Calculated properties

We ran r2SCAN on the recoil ejection of H from the surface of germanium (100)-(2×1) whose dimers each carry one SH and one hydrogen, with all SH on one side of the row (1.28 nm² slab at 0 K, H launched along the outward normal from 0.89 Å below the top atom, 1 bond to substrate Ge) (remark: Bader's method divides the host's own bonds unreliably) and found that its pre-recoil average Bader net charge of the germanium atoms bonded to it is 0.30 e.